Simulation summary

## NbMo2CrN2 (P4mm), +2% biaxial strain in the (001) plane
r2SCAN-L results
calculated band gap: 0.00 eV

## Pb6SiO8 (F-43m)
HSE06 hybrid DFT results
atomic volume: 20.3 Å3/atom